Calculations on Al₃Ga₂As₅ in No. 5 with PBEsol yield a bulk modulus of 71 GPa.

Calculations on Nb₄TaCN₄ in No. 156 with MACE-MPA-0 (machine-learned potential) yield a G_Hill of 139.0 GPa, a VRH-averaged elastic modulus E of 369.2 GPa, a c11 of 581.5 GPa, a c12 of 261.4 GPa, a c13 of 217.8 GPa and a c33 of 661.0 GPa.

With MACE-MPA-0 (machine-learned potential), we obtain for NbAu6Ga in P4/mmm (remark: without LO-TO splitting) a maximum zone-center phonon frequency (no LO-TO splitting) of 137 cm-1.

With spline MEAM (force field), we obtain for W in Pm-3n (-0.75% biaxial strain in the (001) plane) a lowest zone-center optical phonon frequency (negative if imaginary) of 83.58 cm-1.

Calculations on Nb₂ScB₆ in No. 191 with PBEsol yield an enthalpy of formation of -0.92 eV atom⁻¹.

With rVV10, we obtain for PtSSe in No. 31 a lowest zone-center optical phonon frequency (negative if imaginary) of 24.68 cm-1.

With MACE-MPA-0 (machine-learned potential), we obtain for AgAlTe2 in R-3m a G_Hill of 12.64 GPa, a VRH-averaged elastic modulus E of 34.91 GPa, a c11 of 84.93 GPa, a c12 of 34.58 GPa, a c13 of 34.19 GPa and a c33 of 65.89 GPa.

Calculations on Cu₂CoPt₆W₃ in No. 65 with PBEsol yield an enthalpy of formation of -0.21 eV atom⁻¹.

Calculations on GaAl3N4 in R-3m (-1% biaxial strain in the (0001) plane) with HSE06+BSE yield a BSE refractive index at 589 nm of 2.347.

With r2SCAN, we obtain for hexagonal Mn3Ge in P63/mmc (-2.25% uniaxial strain along [0001], other dimensions held) a net magnetic moment μ of 2.54 μB/atom. As measured, unstrained Mn3Ge (D0_22, I4/mmm) has a saturation moment per atom of 0.23 μB (298 K, composition Mn3.4Ge).

Calculations on Ba₃O₂Se in No. 164 with MACE-MPA-0 (machine-learned potential) yield a c44 of 29.24 GPa, a Poisson's ratio from the Hill-averaged bulk and shear moduli of 0.293, a longitudinal sound velocity v_l (polycrystalline) of 3.828 km/s, an aggregate shear-wave velocity V_S of 2.071 km/s and a θ_D^el of 231.3 K.

Calculations on Zr₂Mg₂SrO₇ in No. 44 with HSE06 yield a computed direct band gap of 5.394 eV.